Simulation summary

Within r2SCAN, Zn<sub>5</sub>Al<sub>7</sub> [P-3m1, trigonal] is found to have an rms electron velocity at the Fermi level of 12.09 10⁵ m/s, a plasma energy along the a direction of 9.02 eV, an intraband plasma frequency for b-axis polarisation of 9.02 eV and a c-axis plasma frequency of 8.05 eV. Sr<sub>2</sub>Bi<sub>2</sub>Se<sub>5</sub> [P-3m1, trigonal] was studied in r2SCAN+rVV10, where its volume per atom equals 29.7 Å³/atom. Within PBEsol, Y3HfO6 [P21/m] is found to have an elastic shear modulus of 49 GPa and an E of 133 GPa. Ba<sub>8</sub>CdSn<sub>7</sub>O<sub>16</sub> [Cm, monoclinic] was studied in r2SCANh, where its theoretical E<sub>g</sub>^dir equals 2.08 eV, its theoretical E<sub>gap</sub> with SO coupling equals 1.76 eV, its theoretical density equals 5.91 g cm⁻³ and its energy relative to the most stable decomposition products equals 139 meV atom⁻¹. Mg<sub>2</sub>CdZnO<sub>4</sub> [I-42m, tetragonal] was studied in r2SCAN+rVV10, where its elastic shear modulus equals 36 GPa and its E equals 99 GPa. Within r2SCAN, PtHf<sub>23</sub>N<sub>12</sub> [Pmm2, orthorhombic] is found to have a theoretical density of 13.48 g cm⁻³, an energy relative to the most stable decomposition products of 160 meV atom⁻¹, an E<sub>coh</sub> of 7.09 eV/atom and an electronic density of states at the Fermi level N(E<sub>F</sub>) of 0.41 per eV per atom. TlPrTe<sub>2</sub> [R-3m, rhombohedral] was studied in HSE06 with spin-orbit coupling where it matters, averaged at 300 K, over all directions (remark: without spin-orbit coupling), where its average hole effective mass (HSE06) equals 0.21 mₑ. Pd<sub>15</sub>MoSe<sub>32</sub> [P-1, triclinic] was studied in r2SCAN, where its elastic shear modulus equals 29 GPa and its E equals 74 GPa. Within r2SCAN+DMFT at 600 K with a fixed double counting, paramagnetic, La<sub>2</sub>Co<sub>2</sub>Te [P6<sub>3</sub>/mmc, hexagonal] (double counting: fixed, kelvin: 600) is found to have an E<sub>g</sub> (DMFT, paramagnetic) of 0.0 eV. Pb<sub>2</sub>SiO<sub>6</sub> [C2/c, monoclinic] was studied in r2SCAN, where its electronic contribution to the dielectric constant from r2SCAN equals 5.54. Within r2SCAN, interstitial Be in Ti4C3N [Pm-3m] is found to have a binding energy of an extra beryllium atom to the host lattice of -2.82 eV, a ΔV on adding one Be atom of 8.3 Å³ and a change in total cell magnetisation on addition of one beryllium atom of 0.00 μB. Within r2SCAN+rVV10, the (10-10) surface of K2Pt(CN)6 [P-31m] is found to have a VBM depth below vacuum of 8.08 eV. Within r2SCAN, Ba<sub>3</sub>Al<sub>2</sub>P<sub>4</sub> [Pnma, orthorhombic] is found to have a total magnetic moment per atom of 0.00 Bohr magnetons per atom. ZrNb2Al4 [I4/mmm] was studied in r2SCAN, where its volume per atom equals 17.6 Å³/atom. The (221) surface of Ta2VOs [Fm-3m] was studied in r2SCAN, where its E<sub>surf</sub> equals 3.03 J/m2. Within r2SCAN, Cu2CdGeTeSe3 [Cm] is found to have a volume per atom of 24.4 Å³/atom. Within HSE06, chalcopyrite MgGeAs<sub>2</sub> is found to have a theoretical energy gap of 1.51 eV. Within r2SCAN, Ca<sub>3</sub>Fe<sub>3</sub>N<sub>5</sub> [P-1, triclinic] is found to have a theoretical density of 4.07 g cm⁻³, an energy relative to the most stable decomposition products of -60 meV atom⁻¹ and an E<sub>coh</sub> of 4.75 eV/atom. Within r2SCAN, Mg<sub>31</sub>Ru<sub>32</sub>GeP<sub>32</sub> [Cm, monoclinic] is found to have a theoretical density of 5.99 g cm⁻³, an energy relative to the most stable decomposition products of 15 meV atom⁻¹, an E<sub>coh</sub> of 4.50 eV/atom and an electronic density of states at the Fermi level N(E<sub>F</sub>) of 0.39 per eV per atom. Within HSE06, NaCa2GeO4F [P1] is found to have a formation enthalpy of -2.67 eV/atom. Within r2SCAN, a (510)-oriented Ni<sub>4</sub>GaGe<sub>3</sub> surface [Cm, monoclinic] (spin-unpolarized) is found to have an E<sub>surf</sub> of 1.43 J/m2. Within HSE06, orthorhombic perovskite CdHfO<sub>3</sub> is found to have a theoretical E<sub>g</sub>^dir of 4.05 eV and a theoretical E<sub>gap</sub> with SO coupling of 4.04 eV. Within r2SCAN+U, Ca<sub>5</sub>CuO<sub>6</sub> [C2/m, monoclinic] is found to have a max. atomic moment of 0.67 μB, a magnetization of 0.00 T and a magnetic energy difference ΔE = E<sub>other</sub> − E<sub>FM</sub> (lowest-energy other order) of -1 meV per magnetic atom. The (10-1) surface of Mo3MnB4 [Pm] was studied in r2SCAN, where its E<sub>surf</sub> equals 2.72 J/m2. Within r2SCAN, the (310) surface of YZr4N4 [I4/m] is found to have an adsorption energy of intact H<sub>2</sub>O (r²SCAN) of -0.67 eV. Pd15InB8 [Cm] was studied in r2SCAN, where its elastic shear modulus equals 43 GPa and its E equals 119 GPa. Within HSE06, Cs<sub>2</sub>AsCl<sub>5</sub> [I4mm, tetragonal] is found to have a theoretical E<sub>g</sub>^dir of 4.31 eV. Within r2SCAN, an isolated Sb impurity in ScHf<sub>6</sub>N [C2/c, monoclinic] is found to have a Sc-site substitutional solution enthalpy of Sb of -1.02 eV, an E<sub>sol</sub>(Sb_Sc) at the solubility limit of 1.56 eV and a misfit volume of substitutional antimony on the scandium sublattice of -4.7 Å³. Gd<sub>12</sub>Ta<sub>3</sub>AsO<sub>28</sub> [C2/m, monoclinic] was studied in r2SCAN, where its K<sub>0</sub> equals 141 GPa. Within HSE06, NaSr<sub>7</sub>Ti<sub>6</sub>Ir<sub>2</sub>O<sub>24</sub> [P1, triclinic] is found to have a volume per atom of 11.8 Å³/atom. ilmenite-type MgGeO<sub>3</sub> [R-3, rhombohedral] (ion: Cu, by: interstitial, directions: 1) was studied in a search for hops corrected in HSE06 (with a learned potential, which alone relaxed some or all structures), where its HSE06 diffusion barrier for interstitial copper along the most favourable path equals 0.919 eV. a (100)-oriented SnS<sub>2</sub> surface [I-42d, tetragonal] was studied in r2SCAN+rVV10, where its electron affinity (semilocal DFT) equals 4.79 eV and its semilocal IP equals 6.93 eV. When SnS2 (P-3m1) is measured, the electron affinity is 4.24 eV and the ionisation energy is 6.44 eV (single crystal, 300 K, slight surface contamination, possible band bending, XPS).